Formula  Symmetry  Case  Functional  Result
Ti2VRuN4  P-6m2, No. 187  -  r²SCAN  DOS near EF (about ±0.2 eV) 0.315 states/eV per atom
ReB3  R-3m  +3% biaxial strain in the (0001) plane, other dimensions held  r²SCAN  mean nearest-neighbor separation 1.873 angstrom; smallest first-neighbour distance of boron 1.746 angstrom; first-shell B bond distance (max.) 1.840 angstrom
ZnNbF6  Fm-3m, No. 225  (001)-plane biaxial strain: -1.5%  PBEsol  strain-induced change in total energy 5.853 meV atom⁻¹; average in-plane normal stress (+ tensile, − compressive) -3.662 GPa
MnFe11Ir4  Pm-3m, No. 221  -  WC  DOS near EF (about ±0.4 eV) 0.960 states/eV per atom; spin polarisation in the vicinity of the Fermi level 8.77 %; largest local magnetic moment (spin contribution) 2.835 Bohr magnetons